gaseous SiH2(PMe3), name: dihydrido(trimethylphosphine)silicon by B2GP-PLYP-D3(BJ)//ωB97X-D3(BJ) (remark: not checked against measurements; the ion is at best metastable; a dipole-bound anion wouldn't show in this basis) => adiabatic electron affinity (optimised anion fragmented but still loosely held together) -0.45 eV
a-InGaZnO (In:Ga:Zn = 2:1:1), Zn atom (bonded to 3 O and 1 H; to 4 O without the defect; 1.85 Å from the defect) at an O vacancy holding one H (charge +1; as H on metal; the missing O was bonded to 1 Ga and 2 Zn; nearest metals Ga at 1.9 Å, Zn at 2.0 Å, Zn at 2.8 Å, Zn at 3.0 Å and Zn at 3.3 Å) by r2SCAN (remark: such values missed their lab check; a learned potential made the glass; the sign means little, as η is near 1) => C_Q(⁶⁷Zn) 29.3 MHz, electric-field-gradient (EFG) asymmetry η 0.97